reaction of HF2⁻ with Si(OH)3-C6H5 in water that breaks the Si-C bond (cluster model of an as-made or post-plasma low-k film), 3 added explicit waters, c(etchant) = 1 mol/L, along the associative path / PBE0-D3(BJ)/SMD//B3LYP-D4 (remark: this method missed its lab check) / Gibbs energy of activation at 25 °C taken as the largest increase from the reactants or any preceding minimum: 122.8 kJ/mol / log10 of the reaction rate per bond in 1/s from the Eyring equation at 25 °C with 1 M etchant: -8.7
the gas-phase protolysis Mo(CH2CHCH2)4 + HI → Mo(CH2CHCH2)3I + CH3CHCH2 / ωB97X-D3(BJ) / ΔSTS (298 K, 1 bar, singlet, step 2 of 2, vs. separated reactants): -120.2 J/(mol K) / zero-point energy contribution to the transition-state enthalpy relative to the separated reactants (singlet pathway, step 2 of 2): 11.4 kJ/mol
reaction Ni(Me-amd)2(g) + Si2H6(g) → NiSi2(s) + 2 CH3NC(CH3)NCH2(g) + 4 H2(g), Me-amd: N,N'-dimethylacetamidinate / RPBE//rev-vdW-DF2 (remark: this method missed its lab check, putting depositions too far uphill) / reaction energy (electronic): 0.40 eV / reaction free energy ΔG(T = 200 °C, pi = 1 bar for each gas): -2.31 eV / reaction free energy ΔG(T = 300 °C, pi = 1 bar for each gas): -2.79 eV / reaction free energy ΔG(T = 400 °C, pi = 1 bar for each gas): -3.27 eV
the reaction Si3H8* → SiH3SiH2* + SiH3* on Ni/Si-terminated NiSi(111) precovered with 2.6 PF3 per nm², 1.16 nm² cell / r²SCAN+rVV10//rev-vdW-DF2 (remark: the same calculation in rev-vdW-DF2 missed its lab check on clean surfaces' barriers; the layer rearranges into a higher form than its reference, and a lower one may exist; a lower path, on which other bonds change too, may exist) / activation energy of the reverse reaction from the separately adsorbed products: 2.53 eV / apparent activation energy relative to the gas-phase reactant: 0.40 eV / coverage-induced shift of the transition-state energy from its clean-surface value, both relative to the gas phase: 0.65 eV